Computed values

Ru9Mo in P-6m2 by DFT-PBEsol => electronic DOS in a window of about ±0.2 eV centered on the Fermi energy 0.838 states/eV per atom
CuNiCl3I in P1 by DFT-PBEsol (remark: not the ground state) => heat of formation -0.45 eV per atom
MoMnIrGe in F-43m, +2% uniaxial strain along [001] by DFT (LDA) => electronic DOS in a window of about ±0.2 eV centered on the Fermi energy 0.356 states/eV per atom, ⟨vF⟩ 3.392 10⁵ m/s, near-EF spin polarization 31.99 %, maximum local spin moment 2.535 μ_B, magnetocrystalline anisotropy energy (positive for an easy axis) 0.043 meV/atom, volumetric magnetocrystalline anisotropy Kmc (positive for easy axis, negative for easy plane) 0.517 MJ/m³
chalcopyrite CuGaS2 by MN12-SX => average electron effective mass 0.20 m0; vs measured: electron mass 0.13 m_e (phase-shift-difference)
WCo2 in C2/m, on the lattice of TaCo2 by DFT-PBEsol => net spin moment 0.07 μB/atom
C40 CrSi2 in P6222, +1% uniaxial strain along [0001] by vdW-DF-C09 => theoretical direct band gap 0.573 eV; vs measured: unstrained CrSi2 (P6222): smallest direct gap 0.67 eV (optical absorption)
CB4Cl6O in R3m, at 1 GPa by r2SCAN+D3(BJ) => theoretical Eg 4.43 eV
K3SbO4 in Imm2 by DFT-HSE06 => atomic volume 23.7 Å^3/atom
MoS2 in P-6m2 by HSE06+BSE => ground-state direct-exciton binding energy 0.172 eV, EX (lowest bright state) 2.076 eV, photon energy at which the absorption coefficient reaches 10 μm⁻¹ 1.985 eV; vs measured: MoS2 (2H, P63/mmc): exciton binding energy 130 meV (B exciton (spin-orbit split valence band), approximate, transmission and reflectivity)
Ir2Pt3Cu2 in R3m by DFT-r2SCAN (remark: doubtful: it includes the strain energy of another functional's geometry) => heat of formation 0.05 eV per atom
Ta2SnO6 in C2/m by DFT-r2SCAN => orientationally averaged effective hole mass (harmonic average) 1.642 m0
Mo2NiCuAl6 in Amm2 by PET-OMat-S (machine-learned potential) => lowest zone-centre optic mode frequency (negative when imaginary) 66.36 1/cm